- BiGaZn(110) slab in F-43m, #216, 18.6 Å thin film: r²SCAN E_vac − E_CBM 4.10 eV
- bixbyite In2O3 in Ia-3, #206, Fe_In (site 1 of 2), substituted fraction x = 1/16: HSE06 calculated largest spacing between adjacent energy levels near the Fermi level 2.460 eV, calculated energy separation between the highest filled and lowest empty states 2.460 eV, total spin magnetic moment of the cell 1 μB, largest single-site spin moment (m_max) 1.090 μB; vs experiment: undoped In2O3 (cubic, Ia-3): band gap = 2.8 eV
- AlZnSbTe(11-20) slab in R3m, #160, 8.7 Å thin film: TM calculated direct gap Eg,dir 1.709 eV
- BeCN2 in I-4m2, (100) surface, 5.9 Å film: r2SCAN+rVV10 surface formation energy 0.66 J m-2